[HSE06@PBE] C₂HfSi (space group R3m), +1.12% [112̄0]/[11̄00] shear strain: theoretical smallest direct gap = 2.131 eV
[PBE0@PBE] O₆Si₂Zr (space group C222), biaxially strained by +1.2% in the (001) plane: theoretical smallest direct gap = 7.772 eV
[DFT-PBEsol] NaCl-type CaSe: theoretical smallest direct gap = 2.841 eV [measured: smallest direct gap = 4.9 eV (NaCl structure, 2 K, at X)]
[DFT-PBE] LiInSe2 (space group Pna21): theoretical smallest direct gap = 1.628 eV [measured: band gap = 2.86 eV (orthorhombic, direct)]
[DFT-PBE] ordered Cd₂P₃I₀.₅Cl₀.₅ (space group C2): theoretical smallest direct gap = 1.538 eV
[AM05] BaBiNaO₆Zr (space group F4̄3m): theoretical smallest direct gap = 1.422 eV
[DFT-PBE] GaN₃Sc₂ (space group Immm), in the Sc₂InN₃ lattice: theoretical smallest direct gap = 1.642 eV
[HSE06+D3(BJ)-ATM] HgZn3S3Te (space group Cm), -0.75% uniaxial strain along [001]: theoretical smallest direct gap = 0.989 eV